{"formula": "KNaHgSn", "sg": "P21/m", "case": "(10-2) surface", "xc": "r2SCAN+rVV10", "surface energy σ [J/m2]": 0.46}